Computed values

binary-encounter-Bethe (BEB) theory on G0W0 levels//ωB97X-D3(BJ) predicts that gaseous Rh(CO)(NH3) (name: ammine(carbonyl)rhodium) (remark: not checked against measurements) has a peak electron-impact total ionization cross section (TICS) of 14.5 Å² and a position of the maximum in the electron ionisation cross-section of 76 eV.
binary-encounter-Bethe (BEB) theory on Hartree-Fock orbitals with an ωB97M-V threshold gives gaseous MgCl(NHtBu) (name: (tert-butylamido)chloromagnesium) (remark: this method missed its lab check) a peak electron-impact total ionization cross section (TICS) of 18.5 Å².